First-principles data

compound; space group; case; theory; remark; result
SrIn8; I4/mmm; (100) surface, 14.7 Å film; GGA-PBEsol; doubtful; electronic density of states near the Fermi level (within about 0.2 eV) 0.394 states/eV per atom
V11Cr (010); Cmmm; 12.5 Å slab; SOGGA; -; electronic density of states near the Fermi level (within about 0.2 eV) 1.607 states/eV per atom
TiRhSi; -; (100) thin film, around 12 angstroms thick, outermost titanium swapped out for hafnium; GGA-PBEsol; -; electronic density of states near the Fermi level (within about 0.2 eV) 0.699 states/eV per atom
Sc3CuO; Cmcm; -; GGA-PBEsol; -; "electronic density of states near the Fermi level (within about 0.2 eV) 0.874 states/eV per atom; Voigt–Reuss–Hill shear modulus 55.56 GPa; VRH Young's modulus 142.4 GPa; Poisson's ratio ν_H in the Hill approximation 0.282; aggregate compressional wave velocity V_P 6.329 km/s; polycrystalline transverse sound velocity 3.489 km/s"
Mg2Ir3Sb; -; (10-10) thin film, slab thickness of about 8 Å, surface indexed in the ordered cell; HSE; -; electronic density of states near the Fermi level (within about 0.2 eV) 0.463 states/eV per atom
SrPtGe3; I4mm; -; rVV10; -; electronic density of states near the Fermi level (within about 0.2 eV) 0.332 states/eV per atom
MgSc2B6; -; (10-10) thin film, film thickness ca. 14 Å, Miller–Bravais indices {11-20} in the underlying hexagonal lattice; DFT-LDA; -; electronic density of states near the Fermi level (within about 0.2 eV) 0.240 states/eV per atom
Ca3Pd2Sn3 (010); C2/m; 11.5 Å slab; HSE; -; electronic density of states near the Fermi level (within about 0.2 eV) 0.414 states/eV per atom
9R Li (0001); R-3m; 5.0 Å slab; HSE; -; electronic density of states near the Fermi level (within about 0.2 eV) 0.448 states/eV per atom
Sc2ZrGa2 (100); P4/mbm; 11.4 Å slab; HSE; -; electronic density of states near the Fermi level (within about 0.2 eV) 0.842 states/eV per atom
Zr4AgZn; P4/mmm; -; HSE; -; electronic density of states near the Fermi level (within about 0.2 eV) 0.574 states/eV per atom
Sr2AgGa (010); Amm2; 4.5 Å slab; HSE; doubtful; electronic density of states near the Fermi level (within about 0.2 eV) 0.499 states/eV per atom
In2Sn (100); C2/m; 10.0 Å slab; MS-B86bl; doubtful; electronic density of states near the Fermi level (within about 0.2 eV) 0.455 states/eV per atom
YNi4Sn6 (001); I-42m; 9.3 Å slab; DFT-LDA; -; electronic density of states near the Fermi level (within about 0.2 eV) 0.591 states/eV per atom
Mg2In7 (0001); P-31m; 14.6 Å slab; GGA-PBEsol; doubtful: the k-mesh, or the interpolation on it, may be too coarse; electronic density of states near the Fermi level (within about 0.2 eV) 0.411 states/eV per atom
TaIr4Al5; P4/mmm; -; SCAN+rVV10; -; electronic density of states near the Fermi level (within about 0.2 eV) 0.196 states/eV per atom